Crystal  Case  Method  Remark  E_th (thermochemical, 0 K) [eV]
gas-phase dissociative electron attachment e⁻ + GaHEt2 → GaEt2 + H⁻  -  ωB97M-V//ωB97X-D3(BJ)  not checked against measurements  2.64
the gas-phase dissociative ionization e⁻ + GaMeCl → GaMe + Cl⁺ + 2 e⁻  -  r2SCAN-D4//ωB97X-D3(BJ)  not checked against measurements  16.20
the gas-phase dissociative ionization e⁻ + Pt(C2H4)(CO)3 → Pt(CO)3⁺ + C2H4 + 2 e⁻  -  PBE0-D3(BJ)//ωB97X-D3(BJ)  not checked against measurements  8.97
gas-phase ion-pair formation e⁻ + AsH(iPr) → AsH⁻ + iPr⁺ + e⁻  -  ωB97M-V//ωB97X-D3(BJ)  not checked against measurements  8.48
gas-phase dissociative electron attachment e⁻ + BHEt2 → BEt2⁻ + H  -  B2GP-PLYP-D3(BJ)//ωB97X-D3(BJ)  not checked against measurements  4.15
gas-phase dissociative ionization e⁻ + 4-FC6H4NH2 → C6H4F⁺ (SMILES Fc1cc[c]cc1) + NH2 + 2 e⁻  parent molecule: 4-fluoroaniline  ωB97M-V//ωB97X-D3(BJ)  -  12.90
electron-attachment-induced fragmentation of vapor-phase ZnF(NH₂) into Zn(NH₂)⁻ and neutral F  -  CCSD(T)//ωB97X-D3(BJ)  not checked against measurements  4.27
gas-phase dissociative electron attachment e⁻ + SnCl3(dmae) → SnCl3⁻ + dmae  dmae: 2-dimethylaminoethoxo  r2SCAN-D4//ωB97X-D3(BJ)  not checked against measurements  -0.69
the gas-phase dissociative electron attachment e⁻ + InCl3(PMe3) → InCl2(PMe3)⁻ + Cl  -  PBE0-D3(BJ)//ωB97X-D3(BJ)  not checked against measurements  1.57
appearance of Si⁺ from gas-phase SiS under electron impact (co-products: S + 2 e⁻)  -  CCSD(T)//ωB97X-D3(BJ)  not checked against measurements  14.32
gas-phase ion-pair formation e⁻ + MeOH → OCH3⁺ (rearranged) + H⁻ + e⁻  parent molecule: methanol  PBE0-D3(BJ)//ωB97X-D3(BJ)  not checked against measurements  10.98
the gas-phase dissociative ionization e⁻ + CF2ICF2I → CF2ICF2 + I⁺ + 2 e⁻  parent molecule: tetrafluoro-1,2-diiodoethane  r2SCAN-D4//ωB97X-D3(BJ)  -  12.39
gas-phase dissociative electron attachment e⁻ + Si(OH)2(OMe) → Si(OH)2 + OCH3⁻  -  ωB97M-V//ωB97X-D3(BJ)  not checked against measurements  1.16
gas-phase dissociative ionization e⁻ + InMe(OH)2 → InMe(OH) + OH⁺ + 2 e⁻  -  PBE0-D3(BJ)//ωB97X-D3(BJ)  not checked against measurements  16.53
Br⁻ + TiOBr⁺ ion-pair channel of gas-phase TiOBr₂ under electron impact  -  ωB97M-V//ωB97X-D3(BJ)  not checked against measurements  8.53
gas-phase dissociative ionization e⁻ + Nb(NtBu)(OH)2 → Nb(OH)2 + NtBu⁺ (rearranged) + 2 e⁻  -  ωB97M-V//ωB97X-D3(BJ)  not checked against measurements  11.09
gas-phase dissociative electron attachment e⁻ + SiH3(dmae) → SiH3⁻ + dmae  dmae: 2-dimethylaminoethoxo  PBE0-D3(BJ)//ωB97X-D3(BJ)  not checked against measurements  3.07
the gas-phase ion-pair formation e⁻ + Ru(CO)4(OH2) → Ru(CO)4⁻ + H2O⁺ + e⁻  -  ωB97M-V//ωB97X-D3(BJ)  not checked against measurements; far from the other functionals  11.10
the gas-phase dissociative electron attachment e⁻ + GaMe2(NiPr2) → GaMe(NiPr2)⁻ + CH3  -  B2GP-PLYP-D3(BJ)//ωB97X-D3(BJ)  not checked against measurements  2.03
electron-attachment-induced fragmentation of vapor-phase TaI₂ into TaI⁻ and neutral I  -  PBE0-D3(BJ)//ωB97X-D3(BJ)  not checked against measurements; includes a large, rough spin-orbit shift; a ground state's spin is unsure  2.36
gas-phase dissociative electron attachment e⁻ + WO2(NMe2) → WO2 + NMe2⁻  -  CCSD(T)//ωB97X-D3(BJ)  not checked against measurements  3.78
gas-phase dissociative ionization e⁻ + ScMe → Sc + CH3⁺ + 2 e⁻  -  B2GP-PLYP-D3(BJ)//ωB97X-D3(BJ)  not checked against measurements  11.96
the gas-phase dissociative electron attachment e⁻ + VO(OH) → V(OH) + O⁻  -  ωB97M-V//ωB97X-D3(BJ)  not checked against measurements; unsure, as CCSD(T) disagrees  4.85
gas-phase ion-pair formation e⁻ + Y(OMe)3 → Y(OMe)2⁺ + OCH3⁻ + e⁻  -  r2SCAN-D4//ωB97X-D3(BJ)  not checked against measurements  8.52
the gas-phase dissociative ionization e⁻ + BHMeCl → BHCl + CH3⁺ + 2 e⁻  -  CCSD(T)//ωB97X-D3(BJ)  not checked against measurements  14.27
the gas-phase dissociative electron attachment e⁻ + Ru(NMe2) → Ru + NMe2⁻  -  CCSD(T)//ωB97X-D3(BJ)  not checked against measurements; an atom's spin-orbit lowering may be too small  1.79
electron-attachment-induced fragmentation of vapor-phase HCOOH into O₂CH⁻ and neutral H  parent molecule: formic acid  PBE0-D3(BJ)//ωB97X-D3(BJ)  not checked against measurements  1.21
electron-attachment-induced fragmentation of vapor-phase TaHF into TaH⁻ and neutral F  -  r2SCAN-D4//ωB97X-D3(BJ)  not checked against measurements; a ground state's spin is unsure  5.75
the gas-phase dissociative electron attachment e⁻ + HfI(NMe2)2 → HfI(NMe2)⁻ + NMe2  -  r2SCAN-D4//ωB97X-D3(BJ)  not checked against measurements  3.26
neutral loss of NH₂ on electron ionization of gaseous CuCl(NH₂) (products: CuCl⁺ + NH₂ + 2 e⁻)  -  CCSD(T)//ωB97X-D3(BJ)  not checked against measurements  12.44
the gas-phase dissociative ionization e⁻ + SiH3(OiPr) → SiH2(OiPr)⁺ + H + 2 e⁻  -  PBE0-D3(BJ)//ωB97X-D3(BJ)  not checked against measurements  10.57
gas-phase ion-pair formation e⁻ + Ru(chd)(CO)3 → Ru(CO)3⁻ + chd⁺ + e⁻  chd: 1,3-cyclohexadiene  r2SCAN-D4//ωB97X-D3(BJ)  not checked against measurements  8.49